First-principles data

compound & symmetry & case & functional & computed band gap Eg [eV] \\
\hline
monoclinic Ni₂Pt₂Cr & C2/m, no. 12 & using the WPt₂Ni₂ cell parameters & r²SCAN & 0.0 \\